{"compound": "cubic zinc sulfide", "system": "S antisite on the Zn site, M_tot = 1 μ_B at q = +1, M_tot = 0 μ_B at q = 0", "method": "HISS", "remark": "such values missed their lab check", "relaxation energy (charge +1, from the geometry of charge 0) [eV]": 0.62, "Huang Rhys factor (charge +1, from the geometry of charge 0)": 39, "effective phonon energy (charge +1, along the +1/0 configuration coordinate) [meV]": 14, "relaxation energy (charge 0, from the geometry of charge +1) [eV]": 0.66, "Huang Rhys factor (charge 0, from the geometry of charge +1)": 31, "effective phonon energy (charge 0, along the +1/0 configuration coordinate) [meV]": 20}
{"compound": "zinc-blende ZnSe", "space_group": "F-43m", "system": "vacancy of Zn, net spin 1 μB at charge -1 and 0 μB at charge -2", "method": "DFT-r2SCAN", "remark": "such values missed their lab check", "relaxation energy (charge -1, from the geometry of charge -2) [eV]": 0.10, "Huang Rhys factor (charge -1, from the geometry of charge -2)": 5.1, "effective phonon energy (charge -1, along the -1/-2 configuration coordinate) [meV]": 11, "relaxation energy (charge -2, from the geometry of charge -1) [eV]": 0.12, "Huang Rhys factor (charge -2, from the geometry of charge -1)": 6.2, "effective phonon energy (charge -2, along the -1/-2 configuration coordinate) [meV]": 14}
{"compound": "HfZrO4", "space_group": "Pc", "system": "Y on Zr's site next to interstitial H, net spin 1 μB at charge -1 and 0 μB at charge -2, in a metastable form at charge -1", "method": "DFT-r2SCAN", "remark": "one charge is never the lowest (negative U); such values missed their lab check", "relaxation energy (charge -1, from the geometry of charge -2) [eV]": 1.55, "Huang Rhys factor (charge -1, from the geometry of charge -2)": 61, "effective phonon energy (charge -1, along the -1/-2 configuration coordinate) [meV]": 22, "relaxation energy (charge -2, from the geometry of charge -1) [eV]": 2.33, "Huang Rhys factor (charge -2, from the geometry of charge -1)": 69, "effective phonon energy (charge -2, along the -1/-2 configuration coordinate) [meV]": 31}
{"compound": "ZB gallium arsenide", "system": "Ru interstitial, M_tot = 1 μ_B at q = +1, M_tot = 2 μ_B at q = 0", "method": "DFT-r2SCAN", "remark": "such values missed their lab check", "relaxation energy (charge +1, from the geometry of charge 0) [eV]": 0.15, "Huang Rhys factor (charge +1, from the geometry of charge 0)": 11, "effective phonon energy (charge +1, along the +1/0 configuration coordinate) [meV]": 12, "relaxation energy (charge 0, from the geometry of charge +1) [eV]": 0.15, "Huang Rhys factor (charge 0, from the geometry of charge +1)": 12, "effective phonon energy (charge 0, along the +1/0 configuration coordinate) [meV]": 12}
{"compound": "4H-silicon carbide", "space_group": "No. 186", "system": "complex formed by an As atom occupying a Si lattice site and the H interstitial, Si k-site, spin moment 1 μB at q = +1, 0 μB at q = 0, not the ground-state structure at q = 0 but a metastable one", "method": "DFT-HSE06", "remark": "one charge is never the lowest (negative U); such values missed their lab check", "relaxation energy (charge +1, from the geometry of charge 0) [eV]": 0.61, "Huang Rhys factor (charge +1, from the geometry of charge 0)": 12, "effective phonon energy (charge +1, along the +1/0 configuration coordinate) [meV]": 47, "relaxation energy (charge 0, from the geometry of charge +1) [eV]": 0.62, "Huang Rhys factor (charge 0, from the geometry of charge +1)": 11, "effective phonon energy (charge 0, along the +1/0 configuration coordinate) [meV]": 50}
{"compound": "alpha-alumina", "space_group": "No. 167", "system": "Co atom occupying an Al lattice site, net spin moment: 2 μB for charge 0, 3 μB for charge -1, metastable defect configuration for charge 0", "method": "HISS", "remark": "a lower electronic state was found; such values missed their lab check", "relaxation energy (charge 0, from the geometry of charge -1) [eV]": 1.46, "Huang Rhys factor (charge 0, from the geometry of charge -1)": 21, "effective phonon energy (charge 0, along the 0/-1 configuration coordinate) [meV]": 61, "relaxation energy (charge -1, from the geometry of charge 0) [eV]": 1.55, "Huang Rhys factor (charge -1, from the geometry of charge 0)": 24, "effective phonon energy (charge -1, along the 0/-1 configuration coordinate) [meV]": 57}
{"compound": "m-hafnium oxide", "system": "complex formed by a N atom occupying an O lattice site and a N atom occupying an O lattice site, first O site 4-coordinate by Hf, mean 2.20 Å, second O site 4-coordinate by Hf, mean 2.20 Å, spin-only moments 1 μB (charge -1) and 0 μB (charge -2), charge -2 in a higher-lying local minimum", "method": "DD-r²SCAN", "remark": "one charge is never the lowest (negative U); the pair isn't bound at some charges; such values missed their lab check", "relaxation energy (charge -1, from the geometry of charge -2) [eV]": 1.05, "Huang Rhys factor (charge -1, from the geometry of charge -2)": 31, "effective phonon energy (charge -1, along the -1/-2 configuration coordinate) [meV]": 28, "relaxation energy (charge -2, from the geometry of charge -1) [eV]": 1.20, "Huang Rhys factor (charge -2, from the geometry of charge -1)": 33, "effective phonon energy (charge -2, along the -1/-2 configuration coordinate) [meV]": 31}
{"compound": "wurtzite GaN", "space_group": "P63mc", "system": "Fe on Ga's site next to interstitial N, net spin 4 μB at charge +2 and 3 μB at charge +1", "method": "HISS", "remark": "may be a broken-symmetry spin state; such values missed their lab check", "relaxation energy (charge +2, from the geometry of charge +1) [eV]": 1.03, "Huang Rhys factor (charge +2, from the geometry of charge +1)": 39, "effective phonon energy (charge +2, along the +2/+1 configuration coordinate) [meV]": 24, "relaxation energy (charge +1, from the geometry of charge +2) [eV]": 1.32, "Huang Rhys factor (charge +1, from the geometry of charge +2)": 31, "effective phonon energy (charge +1, along the +2/+1 configuration coordinate) [meV]": 40}
{"compound": "zinc-blende Si0.5Ge0.5", "system": "complex formed by a C atom occupying a Si lattice site and the Ge vacancy, ordered-alloy cell, N↑ − N↓ equivalent to 1 μB with defect charge -1 and 0 μB with defect charge -2", "method": "DD-r²SCAN", "remark": "the same atoms are lower as another defect; such values missed their lab check", "relaxation energy (charge -1, from the geometry of charge -2) [eV]": 0.17, "Huang Rhys factor (charge -1, from the geometry of charge -2)": 7.0, "effective phonon energy (charge -1, along the -1/-2 configuration coordinate) [meV]": 24, "relaxation energy (charge -2, from the geometry of charge -1) [eV]": 0.13, "Huang Rhys factor (charge -2, from the geometry of charge -1)": 6.1, "effective phonon energy (charge -2, along the -1/-2 configuration coordinate) [meV]": 22}
{"compound": "wurtzite AlN", "space_group": "P63mc", "system": "Mg on Al's site next to a vacancy of Al, net spin 2 μB at charge 0 and 3 μB at charge -1", "method": "DFT-r2SCAN", "remark": "the spin is unsure; may be a broken-symmetry spin state; such values missed their lab check", "relaxation energy (charge 0, from the geometry of charge -1) [eV]": 0.40, "Huang Rhys factor (charge 0, from the geometry of charge -1)": 5.7, "effective phonon energy (charge 0, along the 0/-1 configuration coordinate) [meV]": 51, "relaxation energy (charge -1, from the geometry of charge 0) [eV]": 0.41, "Huang Rhys factor (charge -1, from the geometry of charge 0)": 5.8, "effective phonon energy (charge -1, along the 0/-1 configuration coordinate) [meV]": 52}
{"compound": "wurtzite zinc oxide", "space_group": "No. 186", "system": "Cu atom occupying a Zn lattice site, M_tot = 2 μ_B at q = +1, M_tot = 1 μ_B at q = 0", "method": "HISS", "remark": "from an extrapolated curve; such values missed their lab check", "relaxation energy (charge +1, from the geometry of charge 0) [eV]": 0.76, "Huang Rhys factor (charge +1, from the geometry of charge 0)": 15}
{"compound": "β-gallium oxide", "system": "Pb atom occupying a Ga lattice site, 6-fold O-coordinated Ga site, mean distance 2.00 Å, total magnetic moment 1 μB for q = 0 and 0 μB for q = -1", "method": "DFT-HSE06", "remark": "one charge is never the lowest (negative U); such values missed their lab check", "relaxation energy (charge 0, from the geometry of charge -1) [eV]": 1.07, "Huang Rhys factor (charge 0, from the geometry of charge -1)": 25, "effective phonon energy (charge 0, along the 0/-1 configuration coordinate) [meV]": 37, "relaxation energy (charge -1, from the geometry of charge 0) [eV]": 1.01, "Huang Rhys factor (charge -1, from the geometry of charge 0)": 24, "effective phonon energy (charge -1, along the 0/-1 configuration coordinate) [meV]": 36}
{"compound": "cubic yttrium oxide", "space_group": "No. 206", "system": "Ti atom occupying an Y lattice site, 6-fold O-coordinated Y site, mean distance 2.28 Å, total magnetic moment 1 μB for q = 0 and 2 μB for q = -1", "method": "DFT-HSE06", "remark": "from an extrapolated curve; such values missed their lab check", "relaxation energy (charge -1, from the geometry of charge 0) [eV]": 1.14, "Huang Rhys factor (charge -1, from the geometry of charge 0)": 21}
{"compound": "diamond cubic Si", "space_group": "Fd-3m", "system": "N on Si's site next to S on Si's site, net spin 0 μB at charge +1 and 1 μB at charge 0", "method": "DFT-r2SCAN", "remark": "depends on the cell's size; such values missed their lab check", "relaxation energy (charge +1, from the geometry of charge 0) [eV]": 0.02, "Huang Rhys factor (charge +1, from the geometry of charge 0)": 0.61, "effective phonon energy (charge +1, along the +1/0 configuration coordinate) [meV]": 27, "relaxation energy (charge 0, from the geometry of charge +1) [eV]": 0.02, "Huang Rhys factor (charge 0, from the geometry of charge +1)": 0.58, "effective phonon energy (charge 0, along the +1/0 configuration coordinate) [meV]": 26}
{"compound": "c-boron nitride", "system": "vanadium atom occupying a B lattice site, M_tot = 0 μ_B at q = +2, M_tot = 1 μ_B at q = +1", "method": "DFT-HSE06", "remark": "such values missed their lab check", "relaxation energy (charge +2, from the geometry of charge +1) [eV]": 0.52, "Huang Rhys factor (charge +2, from the geometry of charge +1)": 4.5, "effective phonon energy (charge +2, along the +2/+1 configuration coordinate) [meV]": 103, "relaxation energy (charge +1, from the geometry of charge +2) [eV]": 0.56, "Huang Rhys factor (charge +1, from the geometry of charge +2)": 4.7, "effective phonon energy (charge +1, along the +2/+1 configuration coordinate) [meV]": 109}
{"compound": "zinc-blende GaP", "space_group": "F-43m", "system": "Ag on Ga's site, net spin 1 μB at charge -1 and 0 μB at charge -2", "method": "DD-r²SCAN", "remark": "such values missed their lab check", "relaxation energy (charge -1, from the geometry of charge -2) [eV]": 0.13, "Huang Rhys factor (charge -1, from the geometry of charge -2)": 6.4, "effective phonon energy (charge -1, along the -1/-2 configuration coordinate) [meV]": 17, "relaxation energy (charge -2, from the geometry of charge -1) [eV]": 0.13, "Huang Rhys factor (charge -2, from the geometry of charge -1)": 6.6, "effective phonon energy (charge -2, along the -1/-2 configuration coordinate) [meV]": 18}
{"compound": "rutile titanium dioxide", "space_group": "No. 136", "system": "W atom occupying a Ti lattice site, M_tot = 1 μ_B at q = +1, M_tot = 2 μ_B at q = 0", "method": "DFT-HSE06", "remark": "depends on the cell's size; from an extrapolated curve; such values missed their lab check", "relaxation energy (charge 0, from the geometry of charge +1) [eV]": 0.88, "Huang Rhys factor (charge 0, from the geometry of charge +1)": 19}
{"compound": "α-quartz silica", "space_group": "No. 154", "system": "complex formed by a P atom occupying a Si lattice site and a Sn atom occupying a Si lattice site, net spin moment: 1 μB for charge 0, 0 μB for charge -1, metastable defect configuration for charge 0", "method": "DD-r²SCAN", "remark": "such values missed their lab check", "relaxation energy (charge 0, from the geometry of charge -1) [eV]": 1.80, "relaxation energy (charge -1, from the geometry of charge 0) [eV]": 1.94}
{"compound": "diamond (carbon)", "system": "S-vacancy complex, M_tot = 1 μ_B at q = -1, M_tot = 0 μ_B at q = -2", "method": "DFT-HSE06", "remark": "such values missed their lab check", "relaxation energy (charge -1, from the geometry of charge -2) [eV]": 0.18, "Huang Rhys factor (charge -1, from the geometry of charge -2)": 2.1, "effective phonon energy (charge -1, along the -1/-2 configuration coordinate) [meV]": 88, "relaxation energy (charge -2, from the geometry of charge -1) [eV]": 0.18, "Huang Rhys factor (charge -2, from the geometry of charge -1)": 2.1, "effective phonon energy (charge -2, along the -1/-2 configuration coordinate) [meV]": 88}
{"compound": "bixbyite In2O3", "space_group": "Ia-3", "system": "N on O's site, net spin 2 μB at charge +3 and 1 μB at charge +2", "method": "DFT-HSE06", "remark": "from an extrapolated curve; such values missed their lab check", "relaxation energy (charge +2, from the geometry of charge +3) [eV]": 1.40, "Huang Rhys factor (charge +2, from the geometry of charge +3)": 45}
{"compound": "cubic calcium fluoride", "space_group": "No. 225", "system": "Y atom occupying a Ca lattice site, M_tot = 0 μ_B at q = +1, M_tot = 1 μ_B at q = 0", "method": "HISS", "remark": "one charge is never the lowest (negative U); such values missed their lab check", "relaxation energy (charge +1, from the geometry of charge 0) [eV]": 1.84, "Huang Rhys factor (charge +1, from the geometry of charge 0)": 42, "effective phonon energy (charge +1, along the +1/0 configuration coordinate) [meV]": 40, "effective phonon energy (charge 0, along the +1/0 configuration coordinate) [meV]": 38, "emission width at 0 K (hole capture at charge 0) [eV]": 0.68}
{"compound": "cubic BAs", "space_group": "F-43m", "system": "vanadium (V, which isn't a vacancy) on B's site, net spin 2 μB at charge 0 and 3 μB at charge -1, in a metastable form at charge -1", "method": "DD-r²SCAN", "remark": "such values missed their lab check", "relaxation energy (charge 0, from the geometry of charge -1) [eV]": 0.24, "Huang Rhys factor (charge 0, from the geometry of charge -1)": 16, "effective phonon energy (charge 0, along the 0/-1 configuration coordinate) [meV]": 15, "relaxation energy (charge -1, from the geometry of charge 0) [eV]": 0.21, "Huang Rhys factor (charge -1, from the geometry of charge 0)": 15, "effective phonon energy (charge -1, along the 0/-1 configuration coordinate) [meV]": 14}
{"compound": "beta-silicon nitride", "system": "complex formed by a B atom occupying a Si lattice site and a C atom occupying a N lattice site, 3-fold Si-coordinated N site, mean distance 1.73 Å, total magnetic moment 0 μB for q = 0 and 1 μB for q = -1", "method": "DFT-r2SCAN", "remark": "such values missed their lab check", "relaxation energy (charge 0, from the geometry of charge -1) [eV]": 0.58, "Huang Rhys factor (charge 0, from the geometry of charge -1)": 12, "effective phonon energy (charge 0, along the 0/-1 configuration coordinate) [meV]": 35, "relaxation energy (charge -1, from the geometry of charge 0) [eV]": 2.96, "Huang Rhys factor (charge -1, from the geometry of charge 0)": 60, "effective phonon energy (charge -1, along the 0/-1 configuration coordinate) [meV]": 47}
{"compound": "sinoite (disilicon dinitride oxide)", "system": "F atom occupying an O lattice site, M_tot = 0 μ_B at q = +1, M_tot = 1 μ_B at q = 0", "method": "HISS", "remark": "one charge is never the lowest (negative U); such values missed their lab check", "relaxation energy (charge +1, from the geometry of charge 0) [eV]": 2.77}
{"compound": "diamond-cubic germanium", "system": "complex formed by an As substitutional and a Bi substitutional, M_tot = 0 μ_B at q = +2, M_tot = 1 μ_B at q = +1", "method": "DFT-HSE06", "remark": "one charge is never the lowest (negative U); the pair isn't bound at some charges; from an extrapolated curve; such values missed their lab check", "relaxation energy (charge +1, from the geometry of charge +2) [eV]": 0.08, "Huang Rhys factor (charge +1, from the geometry of charge +2)": 9.0}
{"compound": "InGaZnO4", "space_group": "P2/m", "system": "N on O's site next to Sn on Ga's site, with its cations ordered, on the O site with 2 Ga + 2 Zn neighbours at a mean 2.03 Å, net spin 1 μB at charge +1 and 0 μB at charge 0, in a metastable form at charge 0", "method": "HISS", "remark": "such values missed their lab check", "relaxation energy (charge +1, from the geometry of charge 0) [eV]": 1.21, "Huang Rhys factor (charge +1, from the geometry of charge 0)": 41, "effective phonon energy (charge +1, along the +1/0 configuration coordinate) [meV]": 25, "relaxation energy (charge 0, from the geometry of charge +1) [eV]": 1.30, "Huang Rhys factor (charge 0, from the geometry of charge +1)": 40, "effective phonon energy (charge 0, along the +1/0 configuration coordinate) [meV]": 29}
{"compound": "monoclinic ZrO2", "space_group": "P21/c", "system": "Ba on Zr's site, net spin 2 μB at charge +2 and 1 μB at charge +1", "method": "DD-r²SCAN", "remark": "the same atoms are lower as another defect; from an extrapolated curve; such values missed their lab check", "relaxation energy (charge +2, from the geometry of charge +1) [eV]": 1.20, "Huang Rhys factor (charge +2, from the geometry of charge +1)": 32}
{"compound": "cubic magnesium oxide", "space_group": "No. 225", "system": "O interstitial, M_tot = 0 μ_B at q = 0, M_tot = 1 μ_B at q = -1", "method": "DFT-HSE06", "remark": "one charge is never the lowest (negative U); such values missed their lab check", "relaxation energy (charge 0, from the geometry of charge -1) [eV]": 3.13, "Huang Rhys factor (charge 0, from the geometry of charge -1)": 29, "effective phonon energy (charge 0, along the 0/-1 configuration coordinate) [meV]": 112, "effective phonon energy (charge -1, along the 0/-1 configuration coordinate) [meV]": 75, "emission width at 0 K (hole capture at charge -1) [eV]": 0.90}